PBEsol gives a slab cut parallel to the (10-10) plane of Ni3V (~8 Å thick) a work function Φ of 4.8 eV.

LDA predicts that a (010) film of InAuZrTe3 (about 8 Å thick (on the ordered crystal's own axes)) has a work function Φ of 4.2 eV.

r²SCAN+SOC predicts that the (100) face of BiTi2 (space group I4/mmm, tetragonal) (slab thickness = 8.1 Å) (remark: doubtful: the cells may differ in a second way, such as a distortion that only some of them made, so their differences needn't come from the stated change) has a work function Φ of 4.0 eV.

HSE06 gives the (110) surface of Ti3Nb2Ru5 (space group P2/m) (11.2 Å film) a work function Φ of 3.6 eV.

rVV10 predicts that a nanosheet of Ta2S (space group P4/nmm, tetragonal) (1 monolayer) has a work function Φ of 4.0 eV.

HSE06 gives the (100) surface of YNiGe3 (space group Cmmm) (8.1 Å film) a work function Φ of 4.3 eV.

LDA+SOC predicts that the (100) surface of Ir8Co (space group I4/mmm) (4.0 Å film) has a work function Φ of 5.3 eV.

PBEsol gives the (10-10) surface of ThIrAl (space group P-62m) (6.2 Å film) a work function Φ of 2.9 eV.

HISS predicts that the (10-10) face of AlAuNiHf (space group P-3m1, trigonal) (slab thickness = 7.3 Å) has a work function Φ of 4.0 eV.

WC gives the (110) surface of AuSn4Sb (space group C2/c) (11.4 Å film) a work function Φ of 4.0 eV.

PBEsol gives the (010) surface of Hf2Nb2CN2 (space group Imm2) (8.9 Å film) a work function Φ of 3.3 eV.

r2SCAN predicts that the (100) face of InNi2Lu2 (space group P4/mbm, tetragonal) (slab thickness = 7.2 Å) has a work function Φ of 3.3 eV.

LDA predicts that a nanosheet of MoVPtSe6 (space group Cm, monoclinic) (1 monolayer) has a work function Φ of 5.6 eV.

r²SCAN+SOC gives the (110) face of Ga2Rh3V (space group P4/mmm, tetragonal) (slab thickness = 6.0 Å) a work function Φ of 4.6 eV.

PBEsol gives the (10-10) surface of Mg2ScPd2 (space group P-3m1) (11.7 Å film) a work function Φ of 3.9 eV.

MS-B86bl predicts that the (001) face of MoZrSi (space group Pnma, orthorhombic) (slab thickness = 12.3 Å) has a work function Φ of 3.9 eV.

r2SCAN gives the (10-10) face of Ga3Pd2Ca3Ge (space group P-62m, hexagonal) (slab thickness = 18.8 Å) a work function Φ of 2.8 eV.

r2SCAN gives the (100) surface of MnAg3S4 (space group I-42m) (14.0 Å film) a work function Φ of 5.9 eV.

HSE06 gives the (100) surface of Nb4CrN5 (space group I4/m) (3.4 Å film) (remark: doubtful) a work function Φ of 2.8 eV.

r2SCAN gives the (100) face of MoNb2 (space group I4/mmm, tetragonal) (slab thickness = 8.0 Å) a work function Φ of 3.7 eV.

r2SCAN predicts that the (110) face of ZnRu5Nb4 (space group P4/mmm, tetragonal) (slab thickness = 4.4 Å) has a work function Φ of 4.5 eV.

HSE06 predicts that the (10-11) face of In4CuPt2 (space group R-3m, rhombohedral) (slab thickness = 11.0 Å) has a work function Φ of 3.9 eV.

r²SCAN+D3(BJ) gives the (100) face of IrSr2O3 (space group Immm, orthorhombic) (slab thickness = 5.5 Å) a work function Φ of 3.4 eV.

LDA gives the (001) face of MnCrV3 (space group Cmcm, orthorhombic) (slab thickness = 6.1 Å) a work function Φ of 4.7 eV.

WC gives a (101) film of TaAu (about 8 Å thick ({221} on the underlying cubic axes), with Hg for the outermost Au) a work function Φ of 4.0 eV.

PBEsol gives the (010) face of Al6RhIr5 (space group Cmmm, orthorhombic) (slab thickness = 19.0 Å) a work function Φ of 5.1 eV.

vdW-DF-cx gives the (100) face of marcasite-type Bi2Pt (slab thickness = 11.2 Å) a work function Φ of 4.2 eV.

MS0 gives the (010) surface of Sc2GaTe (space group Cmcm) (11.0 Å film) a work function Φ of 3.8 eV.

r2SCAN gives the (001) surface of Ta3Au2 (space group I4/mmm) (22.8 Å film) a work function Φ of 4.9 eV.

HSE06 gives a slab cut parallel to the (100) plane of InCaN (about 11 Å thick, orientation given in the ordered crystal's axes, with thallium in place of the outermost indium) a work function Φ of 3.2 eV.

r2SCAN gives the (100) surface of TaB2 (space group I41/amd) (6.4 Å film) a work function Φ of 5.3 eV. Experiment gives TaB2 (P6/mmm) a work function of 4.09 eV (298 K).

PBEsol gives the (100) face of Sc2Te (space group C2/m, monoclinic) (slab thickness = 7.5 Å) a work function Φ of 3.6 eV.